First-principles data

Compound & Case & Functional & Remark & Fermi level, counted upwards from the conduction band minimum, at which the ion takes two electrons and parts into a neutral O vacancy and a distant ion (charge +1) [eV] \\
\hline
Cl_O defect in melt-quenched amorphous InGaZnO₄ (quench rate: 3 K/ps) & threefold O site in the pristine host, with Ga at 1.84 Å and In at 2.06 and 2.12 Å & DD-PBE0 & a learned potential made the glass; not checked against measurements; one site in one model & -0.11 \\